Simulation summary

[r²SCAN-D4/SMD//B3LYP-D4] the aqueous cleavage of the Si-C bond of Si(OH)F2-CH2SiH3 (a cluster model of SiC or SiCO) by acid hydrolysis with H3O⁺, 3 further explicit waters, etchant at 1 mol/L, associative path (remark: this method missed its lab check; a structure keeps a stray imaginary mode; probably too high, as the hydronium must stay beside the bond): ΔG(separated reactants → intermediate adduct) at 25 °C = 56.5 kJ mol⁻¹
[rev-vdW-DF2//r²SCAN+rVV10] hydrogen-passivated germanium (001) surface with 2×1 periodicity, neutral Si atom on Ge's site, 1.28 nm² surface cell (remark: r2SCAN+rVV10 missed its lab check): E_seg(9→6), negative = favourable = 0.00 eV
[rev-vdW-DF2//r²SCAN+rVV10] amorphous Al2O3 with 7.2 OH per nm², reaction SiMe3(NMe2) → SiMe3* + NMe2* (SiMe3(NMe2) = (dimethylamino)trimethylsilane), 1.11 nm² cell (remark: not checked against measurements; one patch of a glass that a learned potential made; the slab has a lower form): reaction energy with the products still adsorbed, referenced to the separated reactants = 0.08 eV
[LDA on r²SCAN+rVV10 geometries] free-standing (100)-oriented anatase TiO₂ film (I41/amd, 8 cation layers thick), 2×1 cell, with 2 × (O replaced by 2 F) on each face per 72 Å² cell (remark: not checked against measurements): surface energy per unit area (mean of both faces, relative to the crystal and free HF and H2O at 0 K) = 0.15 J/m^2, ΔE_rxn per O exchanged for 2 F (clean-slab reference, HF consumed, H₂O formed, negative if favored) = -1.703 eV, abs. face-to-face vacuum-level offset = 0.00 eV
[LAK on r²SCAN geometries] a-InGaZnO₄ at a low density of 5.53 g/cm³, O atom (bonded to 1 In, 1 Ga and 2 Zn; 2.94 Å from the defect) at interstitial H (charge +1; as a hydroxyl; nearest metals Zn at 2.5 Å, Zn at 2.5 Å, In at 2.8 Å, Zn at 3.4 Å and In at 3.5 Å) (remark: such values missed their lab check; a learned potential made the glass): ¹⁷O quadrupole coupling C_Q (eQV_zz/h) = -2.26 MHz
[BEEF-vdW on rescaled rev-vdW-DF2 geometries] outward H diffusion at W(110), 1.8 H nm⁻², initial state: lowest-energy site 2.15–4.3 Å deep, final state: lowest-energy site ≤ 2.15 Å deep: overall electronic energy barrier (w/o ZPVE) = 0.42 eV
[r²SCAN+rVV10] clean Ru(0001), reaction Hf(NMe2)4 → C8H23HfN4* + H* (by C-H scission; Hf(NMe2)4 = tetrakis(dimethylamido)hafnium) at a full inhibitor layer of hexanethiol (bound by HexSH → C6H13S* + ½ H2; 5.7 per nm²), 1.57 nm² supercell (remark: not checked against measurements; from a constrained structure, not a true saddle): TS energy relative to separated reactants = 6.45 eV, activation energy from the adsorbed state = 6.94 eV, ΔETS, inhibited minus uninhibited surface, each at its best site = 10.03 eV
[rev-vdW-DF2] surface-bound MoOCl₄ on silicon-terminated Mo₅Si₃(110): shortest adsorbate-to-substrate Mo–Si bond distance = 2.60 angstrom, minimum Mo-Mo bond length between adsorbate and surface = 3.18 angstrom, shortest adsorbate-to-substrate Cl–Mo bond distance = 2.46 angstrom, shortest adsorbate-to-substrate Cl–Si bond distance = 2.25 angstrom, shortest adsorbate-to-substrate O–Si bond distance = 1.65 angstrom, d_max(Mo-Cl) within the adsorbate = 2.65 angstrom